When a W atom (bonded to 6 C, and to 2 Co of the surface) of intact adsorbed W(CO)6 on adsorbate-free Co (0001) facet (θ = 1.19 nm⁻²) is calculated with RPBE ΔSCF on r2SCAN+rVV10 geometries (remark: its lab check passed, but had no case like this; its calibration, in a metal, may not carry over; at best metastable, as a reacted form is lower; less sure for a transition metal in a compound), the W 4f7/2 binding energy (referenced to the Fermi level, calibrated to one measured line) is 31.16 eV.

We ran PBEsol ΔSCF on r2SCAN+rVV10 geometries on a surface W atom (bonded to 10 W, and to Ti of the adsorbate; level with the adsorbate-free surface's top heavy atom; one of 2 alike) beside the adsorbed product of the step Ti(NMe2)3* → Ti(NMe2)2* + NMe2* (earlier: Ti(NMe2)4 dissociates at its bond to NMe2) on bare W(110) (coverage 0.88 per nm²) (remark: its lab check passed, but had no case like this; the product may have lower forms) and found that its W 4f7/2 binding energy (referenced to the Fermi level, calibrated to one measured line) is 30.85 eV and its XPS chemical shift of W 4f7/2 from the substrate component is -0.54 eV.